Computed values

Within r²SCAN, LaYFe4B4 [P4/mmm] is found to have a largest local moment of 1.53 μB, a magnetisation μ_0M of 0.00 T, an absolute value of the spin polarization at E_F of 0.0 % and a lowest energy among non-FM spin configurations, referenced to FM of -7 meV per magnetic atom. Within r2SCAN+U, Li₂NiCrO₄ [Cmmm] is found to have a largest local moment of 1.78 μB, a magnetisation μ_0M of 0.00 T and a lowest energy among non-FM spin configurations, referenced to FM of -6 meV per magnetic atom. Ba2FeTaO6 [R-3m] was studied in r²SCAN, where its largest local moment equals 3.77 μB, its magnetisation μ_0M equals 0.00 T and its lowest energy among non-FM spin configurations, referenced to FM equals -260 meV per magnetic atom. Ni₄FeO₅ [I4/m] was studied in r2SCAN+U, where its largest local moment equals 3.41 μB, its magnetisation μ_0M equals 0.00 T and its lowest energy among non-FM spin configurations, referenced to FM equals -103 meV per magnetic atom. Within r2SCAN+rVV10, Cu2MnHfS4 [Pm] is found to have a largest local moment of 4.21 μB, a magnetisation μ_0M of 0.00 T and a lowest energy among non-FM spin configurations, referenced to FM of -23 meV per magnetic atom. Within GGA-PBEsol, BaCoPtGe₂ [I4̄m2] is found to have a largest local moment of 0.88 μB, a magnetisation μ_0M of 0.00 T, an absolute value of the spin polarization at E_F of 0.0 % and a lowest energy among non-FM spin configurations, referenced to FM of -7 meV per magnetic atom. Gd₂IrPtH₄ [Amm2] was studied in r²SCAN (remark: the magnetic order is undecided), where its largest local moment equals 6.93 μB, its magnetisation μ_0M equals 1.66 T, its absolute value of the spin polarization at E_F equals 11 % and its lowest energy among non-FM spin configurations, referenced to FM equals 1 meV per magnetic atom. Within r2SCAN+rVV10, CuBeF₄ [Pnma] (remark: the magnetic order is undecided) is found to have a largest local moment of 0.79 μB, a magnetisation μ_0M of 0.00 T and a lowest energy among non-FM spin configurations, referenced to FM of 0.0 meV per magnetic atom. Within r2SCAN+rVV10, TiRhGa [P6₃/mmc] is found to have a largest local moment of 0.32 μB, a magnetisation μ_0M of 0.00 T, an absolute value of the spin polarization at E_F of 0.0 % and a lowest energy among non-FM spin configurations, referenced to FM of -11 meV per magnetic atom. Within r²SCAN, BaCrSe₂ [Pmmn] (remark: the magnetic order is undecided) is found to have a largest local moment of 3.49 μB, a magnetisation μ_0M of 0.42 T, an absolute value of the spin polarization at E_F of 100 % and a lowest energy among non-FM spin configurations, referenced to FM of 1 meV per magnetic atom. Fe₂BeSi [I4/mmm] was studied in r²SCAN, where its largest local moment equals 1.55 μB, its magnetisation μ_0M equals 0.00 T, its absolute value of the spin polarization at E_F equals 0.0 % and its lowest energy among non-FM spin configurations, referenced to FM equals -33 meV per magnetic atom. Nd₃Th₂C₄ [Immm] was studied in r²SCAN (remark: 4f moments left out), where its largest local moment equals 0.06 μB, its magnetisation μ_0M equals 0.05 T and its absolute value of the spin polarization at E_F equals 2 %.